Formula & System & observed & Functional & Calculated minimum vertical band gap [eV] & Median photon energy hν for optical transitions [eV] \\
\hline
B8 baria & under biaxial strain of -2.4% in the (11$\bar{2}$0) plane, other dimensions fixed & unstrained BaO (NaCl type, Fm-3m): smallest direct gap 3.98 eV (single crystal, 2 K, direct gap at X point) & revM06 & 5.412 & 11.31 \\